Computed values

triclinic CsSb2Se4 (space group No. 2) by r2SCAN -> heat of formation -0.6 eV/atom
hexagonal TlBr (space group No. 194) by PBE -> heat of formation -0.8 eV/atom; vs experiment: TlBr (CsCl type, Pm-3m): formation enthalpy = -172.3 kJ/mol (298 K)
Cs2TlInF6 (space group C2/m) by r2SCAN -> heat of formation -2.8 eV/atom
rhombohedral MnFe2TcO6 (space group No. 146) by r2SCAN+U -> heat of formation -1.8 eV/atom
hexagonal ScIrSn (space group No. 189) by r2SCAN -> heat of formation -0.9 eV/atom
monoclinic K2MgI4 (space group No. 4) by r2SCAN+rVV10 -> heat of formation -1.5 eV/atom
TlPbBi2 (space group P-6m2) by r2SCAN -> heat of formation 0.1 eV/atom
tetragonal CsH (space group No. 141), NSP calculation by r2SCAN+rVV10 -> heat of formation -0.2 eV/atom; vs experiment: CsH (Fm-3m): formation enthalpy = -11.92 kcal/mol (298 K, reaction calorimetry with HCl)
trigonal NaLu2O2N (space group No. 164) by r2SCAN -> heat of formation -2.7 eV/atom
cubic NaCo5O8 (space group No. 216) by PBE -> heat of formation -1.1 eV/atom
orthorhombic Bi3NF6 (space group No. 57) by r2SCAN+rVV10 -> heat of formation -2.0 eV/atom
tetragonal DyPtCuGe2 (space group No. 119) by PBE -> heat of formation -0.7 eV/atom